With r2SCAN+U, we obtain for the (100) surface of Mn2Sn3O8 (C2/m) (ending in Mn over 2 O, from the bulk band edges) an E_vac − E_VBM of 5.06 eV.
Calculations on a defect pair of a Ca atom occupying a Hf lattice site and a C atom occupying an O lattice site in baddeleyite-type hafnia with PBE0 (remark: the host may rearrange around C_O–Ca_Hf(+1)) yield a binding energy E_b for C_O^3+ + Ca_Hf^2- → (C_O-Ca_Hf)^1+ (positive means attraction) of 2.17 eV.
Calculations on the (110) barium tritelluride surface (P-421m) (outermost layer a half layer of Ba, subsurface Te, from the bulk band edges) with r2SCAN+rVV10 yield an E_vac − E_VBM of 3.42 eV.
With hybrid DFT (HSE06), we obtain for P vacancy in wurtzite GaP (P63mc) (remark: further charges may be stable) a (3+/1+) defect level above the top of the valence band of 0.05 eV, a (3+/1+) defect level below the bottom of the conduction band of 2.12 eV, a (1+/1−) defect level above the top of the valence band of 1.11 eV, a (1+/1−) defect level below the bottom of the conduction band of 1.06 eV, a (1−/3−) defect level above the top of the valence band of 1.67 eV and a (1−/3−) defect level below the bottom of the conduction band of 0.50 eV.
Calculations on a P antisite on the Si site in SrSi7P10 (P1) (1a site (0.67, 0.38, 0.17), most favorable growth conditions for the defect) with r2SCAN with HSE06 band edges (remark: further charges may be stable) yield an energy of defect formation with the Fermi level at the gap centre of 0.57 eV.
With DFT (r2SCAN), we obtain for a small hole polaron in BiCdS2Br (C2/m) (remark: no self-trapped carrier was found) an energy gain of the trapped state over the delocalized state of 0.00 eV.
Calculations on an O vacancy defect in strontium bismuth vanadium oxide Sr2BiV3O11 (P-1) (2i, frac. coords. 0.47 0.66 0.41, growth conditions minimizing the defect's E_form) with r2SCAN with HSE06 band edges (remark: further charges may be stable) yield a ΔE_f(q = +2) with the Fermi energy at the VBM of -4.46 eV and a ΔE_f(q = +1) with the Fermi energy at the VBM of -1.79 eV.
Calculations on the (0001) delta-Ni2Al3 surface (P-3m1) (outermost layer Al, subsurface Ni) with DFT (r2SCAN) yield an outward shift δz of outer Al atoms with respect to mid-slab of -0.05 Å.
With DFT (r2SCAN), we obtain for C on Al's site next to N on O's site in alpha-Al2O3 (R-3c) a binding energy E_b for C_Al^1+ + N_O^1- → (C_Al-N_O)^0 (positive means attraction) of 3.08 eV and a binding energy E_b for C_Al^1- + N_O^1- → (C_Al-N_O)^2- (positive means attraction) of 2.17 eV.
With r2SCAN+rVV10, we obtain for the (110) B1 barium telluride surface (outermost layer a half layer of BaTe, subsurface BaTe) a γ_surf of 0.56 J m-2.
Calculations on SrCuSbOSe2 (P21/m) with r2SCAN with HSE06 band edges yield an n-type pinning energy below the conduction band minimum of 0.97 eV.
With r2SCAN with HSE06 band edges, we obtain for a Ga vacancy defect in Ga2GeO5 (Cmcm) a (3+/0) defect level above the top of the valence band of 1.53 eV, a (3+/0) defect level below the bottom of the conduction band of 3.02 eV, a (2−/3−) defect level above the top of the valence band of 2.77 eV and a (2−/3−) defect level below the bottom of the conduction band of 1.78 eV.
Calculations on a single tin impurity atom in α-molybdenum digermanide with DFT (r2SCAN) (remark: it replaces Ge) yield a dissolution energy at saturation of 0.47 eV and a volume change of 6.6 Å³ per solute atom.
Calculations on a Dy atom occupying a Cd lattice site in ordered Cd0.5Zn0.5Te (Cm) (2a site (0.24, 0, 0.91), most favorable growth conditions for the defect) with r2SCAN+rVV10 with HSE06 band edges yield a ΔE_f(q = +1) with the Fermi energy at the VBM of 0.13 eV, a ΔE_f(q = -1) with the Fermi energy at the VBM of 3.49 eV and a ΔE_f(q = -2) with the Fermi energy at the VBM of 6.06 eV.
With DFT (r2SCAN), we obtain for a neutral Cu vacancy defect in Ti-Cu compound Ti3Cu4 (I4/mmm) (in the copper-rich limit, 4e position at fractional coordinates 0, 0, 0.43) a formation energy without structural relaxation of 1.54 eV and a change in total magnetization of 0.3 Bohr magnetons.
Calculations on an O atom occupying a N lattice site in C8H8Cu2N8 (P21/c) (atomic position 4e: 0.06, 0.2, 0.72) with r2SCAN+rVV10 with HSE06 band edges yield a zero-phonon line energy E_ZPL for capture of a hole by the defect with charge 0 of 2.39 eV, a lattice reorganization energy λ (h⁺ capture, initial q = 0) of 0.70 eV, an average phonon energy ⟨ħω⟩ for hole trapping at a defect of charge 0 of 103 meV, a ΔE_b (classical, nonradiative hole capture, q = 0) of 1.03 eV, an E_em (radiative h⁺ capture, initial charge 0) of 1.69 eV and a PL FWHM (300 K, hole capture, initial charge 0) of 0.64 eV.
With r2SCAN+rVV10, we obtain for the (100) surface of Ba5Bi2P (C2/c) (ending in half a plane of Ba over Ba and Bi) an outward shift δz of outer Ba atoms with respect to mid-slab of 0.16 Å.
Calculations on an O interstitial in ordered inverse spinel magnesium orthotitanate with r2SCAN with HSE06 band edges (remark: further charges may be stable) yield a zero-phonon line energy E_ZPL for capture of a hole by the defect with charge -2 of 3.50 eV, a lattice reorganization energy λ (h⁺ capture, initial q = -2) of 1.35 eV, an average phonon energy ⟨ħω⟩ for hole trapping at a defect of charge -2 of 65 meV, a Huang–Rhys factor (lower bound) for hole capture in the -2 charge state of 21.0, a ΔE_b (classical, nonradiative hole capture, q = -2) of 0.85 eV and an E_em (radiative h⁺ capture, initial charge -2) of 2.15 eV.
With r2SCAN+rVV10, we obtain for Np3O8F2 (P-1) a monolayer electron affinity of 6.43 eV, a net moment μ_net of the free-standing layer of 1 μB per formula unit, a monolayer thickness excluding van der Waals radii of 5.99 Å, a bulk interlayer spacing of 5.77 Å and a shortest interatomic distance between layers of 2.83 Å.
Calculations on the (001) surface of HfCoP (Pnma) (ending in Co over P) with DFT (r2SCAN) yield a γ_surf of 2.29 J m-2.
With DFT (r2SCAN), we obtain for the (101) Sr2Cu2ZnO2S2 surface (I4/mmm) (outermost layer S, subsurface Cu, from the bulk band edges) an E_vac − E_VBM of 3.76 eV.
With DFT (r2SCAN), we obtain for the (011) CuMn3(PO4)4 surface (Pm) (outermost layer O, subsurface O, P, 2 O and Mn) a work function of 7.56 eV.
Calculations on the (001) surface of MnGe2F6 (C2/c) (ending in F over GeF2) with r2SCAN+U yield a m_loc of the uppermost Mn sites of 4.17 Bohr magnetons.
Calculations on a Ga antisite on the S site in yttrium gallium sulfide YGaS3 (Ama2) (Wyckoff position 4b at (0.25, 0.07, 0.71)) with r2SCAN+rVV10 with HSE06 band edges yield a (3+/1+) defect level above the top of the valence band of 1.24 eV, a (3+/1+) defect level below the bottom of the conduction band of 1.61 eV, a (1−/2−) defect level above the top of the valence band of 2.50 eV and a (1−/2−) defect level below the bottom of the conduction band of 0.34 eV.
Calculations on a defect pair of a Mg atom occupying a Zn lattice site and a F atom occupying an O lattice site in wurtzite zinc oxide with DFT (r2SCAN) yield a lowest energy found relative to the nearest-neighbour configuration for defects 3.23 Å apart in charge state +1 of 0.03 eV, a lowest energy found relative to the nearest-neighbour configuration for defects 3.79 Å apart in charge state +1 of 0.03 eV and a lowest energy found relative to the nearest-neighbour configuration for defects 4.57 Å apart in charge state +1 of 0.04 eV.
With r2SCAN+U, we obtain for the (100) surface of NaUO3 (Pnma) (ending in 2 O over NaO) an outward shift δz of outer O atoms with respect to mid-slab of -0.26 Å.
Calculations on a N atom occupying a Se lattice site in ordered ZrSe0.5S1.5 (C2/m) with hybrid DFT (HSE06) yield a (0/1−) defect level above the top of the valence band of 0.01 eV and a (0/1−) defect level below the bottom of the conduction band of 1.33 eV.
Calculations on a single iron impurity atom in B1 tantalum carbide with DFT (r2SCAN) (remark: it replaces Ta) yield a dissolution energy at saturation of 1.32 eV, a volume change of -1.4 Å³ per solute atom and an impurity magnetic moment of 3.2 Bohr magnetons.
With r2SCAN+rVV10 with HSE06 band edges, we obtain for a N atom occupying an O lattice site in tin(IV) iodate (P-1) (site multiplicity 2, Wyckoff letter i, coordinates 0.21, 0.06, 0.2) an unpaired electron count at charge +3 of 0.00, an unpaired electron count at charge +2 of 1, an unpaired electron count at charge +1 of 0.00, an unpaired electron count at charge 0 of 1 and an unpaired electron count at charge -1 of 0.00.
Calculations on a Eu atom occupying a Ba lattice site in double perovskite Ba2ZnMoO6 with r2SCAN with HSE06 band edges (remark: further charges may be stable) yield an unpaired electron count at charge +1 of 6 and an unpaired electron count at charge 0 of 7.
With r2SCAN+U+rVV10, we obtain for the (001) cobalt dioxide surface (C2/m) (outermost layer O, subsurface Co) a m_loc of the uppermost Co sites of 1.04 Bohr magnetons.
With hybrid DFT (HSE06), we obtain for a F atom occupying a S lattice site in Cu2MgSiTe3S (Cm) a (1+/1−) defect level above the top of the valence band of 0.90 eV and a (1+/1−) defect level below the bottom of the conduction band of 0.82 eV.